DFT results

compound  symmetry  system  theory  remark  result
thermal ALD of NiSi2 on Si-terminated NiSi2(111) from Ni(dmap)2, then SiHCl3, then H2  -  doses: 10 Pa for 2 s then 100 Pa for 10 s then 100 Pa for 10 s, with 5 s purges, dmap: 1-dimethylamino-2-propoxide  a mean-field microkinetic model on r2SCAN+rVV10//rev-vdW-DF2 (worse than guessing on published processes)  this model missed its lab check; growth from the precursor alone may be false; the model has no sink for the precursor's carbon, so any that stays limits growth; some by-products' volatility is assumed; saturation is unsure, as dense layers rebuild the surface; no growth of NiSi2, with solid SiO2 favoured; that may be false, as this functional puts deposition too far uphill  net number of Ni atoms deposited per unit area per cycle at 100 °C 0.00 atoms/nm²; net number of Si atoms deposited per unit area per cycle at 100 °C 0.00 atoms/nm²; net number of Ni atoms deposited per unit area per cycle at 400 °C 0.046 atoms/nm²; net number of Si atoms deposited per unit area per cycle at 400 °C 0.093 atoms/nm²
the gas-phase dissociative ionization e⁻ + RhCp(NMe3) → RhCp + NMe3⁺ + 2 e⁻  -  -  r2SCAN-D4//ωB97X-D3(BJ)  not checked against measurements  thermodynamic threshold energy at 0 K 8.77 eV
perovskite-phase BaTiO3 with Zr occupying 7 of the Ti sites in 8 formula units  -  single quasirandom supercell, lattice fixed at its zero-stress parameters, R-3 phase, a ≤ b ≤ c in pseudocubic notation, single-domain state at 0 K  LDA  the same calculation in r2SCAN+rVV10 missed its lab check; a very soft mode makes the permittivity uncertain along one axis; functionals disagree on whether it's polar  smallest principal component of the static permittivity tensor 229; principal static dielectric constant ε2 (ε1 ≤ ε2 ≤ ε3) 229; ε_static (largest eigenvalue) 310
zinc-blende GaSb  F-43m  C on Sb's site  r2SCAN+rVV10 with HSE06 band edges + a hydrogenic model with r2SCAN's band mass  an unsure finite-size correction; spin-orbit coupling matters here, and is left out; this method missed its lab check  (0/1−) thermodynamic transition level above the valence band edge 0.02 eV; (0/1−) thermodynamic transition level below the conduction band edge 0.86 eV